- Ga4NAs2Sb (I-42m): HSE06 formation energy per atom -0.28 eV atom⁻¹
- In4GaN5 (#82): PBEsol (remark: doubtful: two programs disagree under PBEsol) formation energy per atom -0.09 eV atom⁻¹
- InGaPAs (P3m1), +0.8% biaxial strain in the (10-10) plane: HSE06 theoretical min. direct gap 0.702 eV, ΔE vs. the undeformed cell 1.404 meV/atom, average in-plane stress (tensile positive) 1.146 GPa
- CuBiTiS4 (#74): PBEsol compression modulus 79 GPa
- CuInSSe (#9): PBEsol formation energy per atom -0.46 eV atom⁻¹
- KNaSbH (#156): LDA (remark: doubtful: it includes the strain energy of another functional's geometry) formation energy per atom -0.31 eV atom⁻¹
- ScTiMn4 (F-43m): LDA+SOC DOS within ~0.2 eV of EF 1.431 states/eV per atom, maximum site-projected spin moment 0.375 Bohr magnetons, maximum absolute local orbital moment 0.006 Bohr magnetons
- Cr2Mn3Al (P4/mmm): MACE-MPA-0 (machine-learned potential) (remark: without LO-TO splitting) highest phonon wavenumber at q = 0 (without LO–TO splitting) 271 1/cm
- half-Heusler TaPtGa: PBEsol (remark: doubtful) static dielectric constant 25.8
- NiAs-type ScTe (P63/mmc), +1.5% uniaxial strain along [11-20]: HSE06 cell volume per atom 25.5 A^3/atom
- BaMgPH (P63mc): WC (remark: without LO-TO splitting) highest phonon wavenumber at q = 0 (without LO–TO splitting) 1132 1/cm
- SrGaB2S6 (#148): PBEsol highest Γ-point phonon frequency of the simulation cell 812.0 1/cm
- Al4RhNi (#97): HSE12s cell volume per atom 14.8 A^3/atom
- AgHg2InSe4 (#121), -2% biaxial strain in the (001) plane: r²SCAN+D3(BJ) ΔE vs. the undeformed cell 2.570 meV/atom, average in-plane stress (tensile positive) -0.730 GPa
- GaB4As3PSb (#1), -2.4% uniaxial strain along [100], other dimensions held: B1WC theoretical band gap Eg 1.53 eV
- CuBC4N4 (P-43m), -0.8% biaxial strain in the (001) plane: r²SCAN+D4 static dielectric constant 3.3